Simulation summary

Crystal; Method; Result
Ru (21-30) GB with O interstitials at sites 1 and 2; r2SCAN meta-GGA; "segregation energy per defect -2.09 eV; grain-boundary energy γGB -0.32 J/m^2; excess volume 0.560 angstrom; area-specific resistance 0.748 fΩ m²"
S-doped Mo Σ5(210) GB (interstitial site 1); LDA (Quantum ESPRESSO, on a learned potential's structure, mesh ang: 31); "segregation energy per defect -2.50 eV; grain-boundary energy γGB 0.34 J/m^2"